Ti2Ni-type Hf2Rh, Ti(Hf) defect (6-fold site), substituted fraction x = 1/16
functional: r²SCAN
energy of substitution: 0.05 eV

CuAl2-type AgIn2, Nb(In) defect, substituted fraction x = 1/16
functional: HSE06
energy of substitution: 1.89 eV

ilmenite CdSnO3 (R-3), Ru substituting for Cd, 1 in 8
functional: r2SCAN-L
energy of substitution: 2.83 eV

zinc silicate phase II, In(Zn) defect, substituted fraction x = 1/12
functional: PBEsol+D3(BJ)
remark: doubtful: it includes the strain energy of another functional's geometry
energy of substitution: 1.48 eV

TaVCrC2 (R3m), Si(C) defect (next to 3 Ta and 3 V), substituted fraction x = 1/14
functional: MS0
remark: doubtful: it includes the strain energy of another functional's geometry
energy of substitution: 3.62 eV

L10 titanium aluminide, In(Al) defect, substituted fraction x = 1/16
functional: LDA
remark: doubtful: it includes the strain energy of another functional's geometry
energy of substitution: 0.43 eV

alpha-tungsten carbide, Ru(W) defect, substituted fraction x = 1/18
functional: r2SCAN+D3(BJ)-ATM+SOC
remark: doubtful: it includes the strain energy of another functional's geometry
energy of substitution: 1.27 eV

Cd2GeAs4 (Pnma), Hg substituting for Cd, 1 in 8
functional: LDA
energy of substitution: 0.32 eV